compound & space group & system & method & remark & result \\
\hline
C & Fd-3m & Na on C's site, neutral, 3 unpaired electrons, 1e20 defects/cm³ & HSE06 (partly with r²SCAN force constants) + T-matrix and Boltzmann transport & the same calculation in r2SCAN missed its lab check; leaves out scattering by the defect's spin or reorientation; from a small supercell, whose images affect the defect strongly; rough, as an atom is too loosely held to be harmonic & lattice thermal conductivity at 300 K (with only the defect's mass change) 1460 W/(m K); lattice thermal conductivity at 300 K (with only the defect's force-constant change) 579 W/(m K) \\
oxidation of the Si-Si bond in the silicon cluster model SiF$_{3}$-SiH$_{3}$ by H$_{2}$O$_{2}$ in aqueous solution & - & extra explicit H2O: 3, etchant: 1 mol/L, reaction type: multistep oxidation & ωB97M-V/SMD//B3LYP-D4 & this method missed its lab check & Gibbs energy barrier at 25 °C (largest rise from the reactants or any minimum reached first) 63.0 kJ/mol; log10 of the Eyring rate per bond in s⁻¹ (25 °C, 1 mol/L of etchant) 1.8; log10 of the second-order Eyring rate constant per bond in L mol⁻¹ s⁻¹ (25 °C, dilute limit) 1.8 \\
transition state for gas-phase ligand exchange between RuOF$_{4}$ and Al(CH$_{3}$)$_{3}$ to give RuO(CH$_{3}$)F$_{3}$ and Al(CH$_{3}$)$_{2}$F & - & on the singlet surface & ωB97X-V & - & magnitude of the imaginary frequency 125 cm-1; total Hirshfeld charge on the first reactant's atoms 0.20 e \\
clean (010)-oriented NiSi surface (Pnma convention, b shorter than a and c) & - & Ga atom (bonded to 3 C, and to 2 Ni of the surface) of intact adsorbed GaMe3, coverage 0.89 × 10¹⁴ cm⁻² & RPBE ΔSCF on r²SCAN+rVV10 geometries & its lab check passed, but had no case like this; the thin slab distorts; the surface is metastable, as it has a lower form; its calibration, in a metal, may not carry over; at best metastable, as a reacted form is lower & core-level Ga 2p3/2 binding energy (from the Fermi level, calibrated to one measured line) 1116.15 eV \\
CH3CHCH adsorbed on Si-terminated C54-TiSi2(111) & - & - & rev-vdW-DF2 & - & net Bader charge on the adsorbate -1.24 e; work function change on adsorption (one adsorbate per 1.36 nm²) -0.27 eV; highest harmonic wavenumber of the adsorbate 3041 cm-1 \\
gaseous SnMe3(NMe2)⁻ & - & doublet, anion of: (dimethylamido)trimethyltin & ωB97X-D3(BJ) & the ion is at best metastable & largest C-Sn-N angle 169 degrees \\
amorphous InGaZnO$_{4}$ & - & Ga atom (bonded to 4 O; 2.47 Å from the defect) at an O vacancy holding two H (charge +2; as one H on metal and a hydroxyl; the missing O was bonded to 1 In, 1 Ga and 1 Zn; nearest metals Zn at 1.9 Å, Ga at 2.0 Å, In at 2.5 Å, Ga at 2.7 Å and Ga at 3.1 Å) & HSE06 on r²SCAN geometries & such values missed their lab check; a learned potential made the glass & quadrupole coupling C_Q of ⁷¹Ga -13.0 MHz \\
F$_{2}$ on the 0.25 ML fcc-O (2×2) precovered Ir(111) surface & - & coverage 0.98 per nm², reacted: split into 2 × F (on Ir), 1 F-F bond opened & vdW-DF2 & not checked against measurements & reactive adsorption energy from the gas (negative if exothermic) -5.15 eV \\
H at the coherent Σ3 (112)[1$\bar{1}$0] twin STGB of Mo (bcc) & - & interstitial occupancy, solute areal density of 8.22×10¹⁴ cm⁻² & r2SCAN & - & shortest H-Mo distance 1.97 Å; Bader charge of the H solute -0.49 e; expansion normal to the boundary, relative to the clean one 0.12 Å \\
hydroxylated m-ZrO$_{2}$($\bar{1}$11) (4.5 bridging OH nm⁻²) & - & reaction O-H* + O-HfCl3* → (O)2HfCl2* + HCl (later ligand exchange; following O-H* + HfCl4 → O-HfCl3* + HCl; the grafted Hf is bonded to two O and one OH of the surface), surface cell area 1.33 nm² & rev-vdW-DF2//r²SCAN+rVV10 & not checked against measurements & reaction energy (to the separated products) 2.00 eV; reaction energy (to the separated products, at the best site found) 1.74 eV; reaction energy (to the adsorbed products, before desorption) 1.41 eV; desorption energy of the gaseous product 0.58 eV \\
orthorhombic Pca2_1 HfO$_{2}$ doped with Sn on 3.12% of the cation sites, with uncompensated vacancies on 3.12% of the O sites & - & stress-free, one Hf$_{31}$SnO$_{62}$ SQS, monodomain, 1 = long axis, 3 = polarization direction with fluorite as the nonpolar reference & LDA & not checked against measurements & piezoelectric constant d33 -2.2 pm/V; piezoelectric constant d31 -1.7 pm/V; piezoelectric constant d32 -2.5 pm/V; piezoelectric constant d15 -1.8 pm/V; piezoelectric constant d24 7.0 pm/V; piezoelectric constant d33,f of a clamped film (along c) -3.58 pm/V \\
free pair of neutral titanium and iron atoms & - & most stable electronic state found within the spin-unrestricted approach & scalar-relativistic r²SCAN & - & net number of unpaired spins (1.1 Å apart) 0.00; net number of unpaired spins (1.2 Å apart) 0.00; net number of unpaired spins (1.3 Å apart) 0.00; net number of unpaired spins (1.4 Å apart) 0.00; net number of unpaired spins (1.5 Å apart) 0.00 \\
gas-phase reaction SbH2(OtBu) → SbH2(OH) + Me2C=CH2 & - & - & PBE0-D3(BJ) & - & magnitude of the transition state's imaginary frequency 1617 cm-1; C-H distance in the transition state (breaking bond) 1.322 Å; O-C distance in the transition state (breaking bond) 2.045 Å; O-H distance in the transition state (forming bond) 1.297 Å \\
(31$\bar{4}$0)-plane 180° domain wall of wz-MgSe & - & an IDB* broken by a kink at every 3.5 cells, which steps forward by shifting these kinks along, with both directions across the polar axis strained by +3% & LDA on r²SCAN+rVV10 geometries & not checked against measurements & wall energy 65.8 mJ/m²; barrier for the whole wall to move one step 28.7 mJ/m² \\
Co(PF$_{3}$)$_{4}$* → Co(PF$_{3}$)$_{3}$* + PF$_{3}$* on Si-terminated CoSi$_{2}$(111) & - & - & optB88-vdW//rev-vdW-DF2 & the same calculation in rev-vdW-DF2 missed its lab check; the surface itself rearranges; the saddle is mainly another motion than the bond's breaking & activation barrier from the adsorbed reactant 0.58 eV \\
reaction [Pb(H$_{2}$O)$_{6}$]²⁺ + C$_{2}$H$_{3}$O$_{2}$⁻ ⇌ [Pb(C$_{2}$H$_{3}$O$_{2}$)(H$_{2}$O)$_{3}$]⁺ + 3 H$_{2}$O in aqueous solution & - & ligand, in any protonation state: acetate & ωB97M-V/SMD//B3LYP-D4 with 12 explicit outer waters & this method missed its lab check; the method's mean absolute error on like measurements is 1.8 log units & log10 of the binding constant at 25 °C 2.5; standard Gibbs energy of reaction at 25 °C -14.5 kJ/mol \\
Lu3Ir & Pnma & r2SCAN structure, axes c < a < b & PBEsol & - & ballistic conductance per area (across the (111) plane) 0.277 ×10¹⁵ S/m² \\
amorphous indium-gallium oxide (1:2 In:Ga) & - & O atom (neighbours Ga at 1.91 Å (which has 4 O), In at 2.18 Å (5 O), In at 2.27 Å (6 O), In at 2.42 Å (4 O); 3.4 Å from the defect) at an O vacancy (charge +1; the missing O was bonded to 1 In and 2 Ga; nearest metals In at 2.1 Å, Ga at 2.3 Å, Ga at 2.4 Å, In at 3.1 Å and Ga at 3.5 Å) & HSE06 on r²SCAN geometries & a learned potential made the glass; this form is never the stable one in HSE06 & net s spin on the atom (in its PAW sphere) 0.008 electrons; net p spin on the atom (in its PAW sphere) 0.052 electrons \\
non-crystalline In–Ga–Zn oxide with [In]:[Ga]:[Zn] = 2:1:2 & - & Ga atom (bonded to 4 O and 1 H; to 4 O without the defect; 2.12 Å from the defect) at interstitial H (charge -1; as H on metal; nearest metals Ga at 1.6 Å, Ga at 2.1 Å, Zn at 2.9 Å, Ga at 3.2 Å and Ga at 3.2 Å) & r2SCAN & not checked against measurements; a learned potential made the glass; usually not the lowest form at this charge; without the cell's charged background, about 0.2 eV higher per unit of positive charge; with the core hole its sign may differ & initial-state Ga 1s binding-energy shift (relative to its element's mean in the defect-free film) 0.28 eV; initial-state Ga 1s binding-energy shift (relative to the same atom without the defect) 0.16 eV \\
polar orthorhombic (Pca21) Hf0.5Zr0.5O2 with Sb on 12.5% of the cation sites and compensating vacancies on 3.12% of the O sites & - & stress-free, one quasi-random Hf14Zr14Sb4O62 cell, uniform polarization reversal through the tetragonal structure & LDA & the same calculation in r2SCAN+rVV10 missed its lab check; real films switch at far lower fields & intrinsic coercive field from the path's steepest slope (forward) 12.6 MV/cm; intrinsic coercive field from the path's steepest slope (backward) 7.6 MV/cm \\
free pair of neutral antimony and tantalum atoms & - & lowest-energy electronic solution found, interaction potential in units of the bare nucleus–nucleus Coulomb energy & scalar-relativistic r²SCAN & not checked against measurements & screening function (0.9 Å apart) 0.00753; screening function (1 Å apart) 0.00532 \\
reaction Ni(CH2CHCH)(Cp)* → Ni(Cp)* + CH2CHCH* on Al/Ni-terminated NiAl(110) & - & - & rev-vdW-DF2 & - & Ni-C distance in the transition state (breaking bond) 2.38 Å; magnitude of the transition state's imaginary frequency (rigid slab) 66 cm-1; net Bader charge on the adsorbate in the transition state -1.53 e; zero-point correction to the forward barrier -0.03 eV \\
a 4-atom Ru cluster on Si(111), with one CH3 on each top Si atom & - & lowest form found, unreacted with the surface & PBEsol & the same calculation in r2SCAN+rVV10 missed its lab check; may include a change of the surface itself; an atom lies within the surface; includes the cost of raising sunken adatoms to the surface & binding energy per atom against isolated adatoms (positive if bound) -2.39 eV \\
substitutional S on Ni sites at the NiAl(110)/O-terminated α-quartz SiO$_{2}$(0001) coincidence interface & - & most favorable segregation site, 1 solute per 1.74 nm², supercell with 15:8 surface cells, rotation angle 30°, in-plane strains in SiO$_{2}$ of 2.9% and 0.8% & r2SCAN & an idealized interface, with no sites tried inside the SiO2; the partner has distorted & shortest S-Ni distance from the solute 2.14 Å; shortest S-Al distance from the solute 2.37 Å; Bader charge of the S solute -1.30 e; Voronoi volume of the S solute 18.0 Å³ \\